First-principles data

orthorhombic La2NiSn (space group Pnma) was studied in HSE12, where its calculated band gap equals 0.00 eV.
monoclinic NiCu9 (space group Cm) (uniaxial strain ε = -3% along [001]) was studied in r²SCAN, where its V/N equals 11.3 Å^3/atom.
rhombohedral BaLa2Co (space group R-3m) was studied in PET-OMat-S (machine-learned potential), where its V/N equals 37.6 Å^3/atom.
monoclinic CuBi2S4 (space group C2/m) was studied in MACE-MPA-0 (machine-learned potential), where its V/N equals 23.2 Å^3/atom.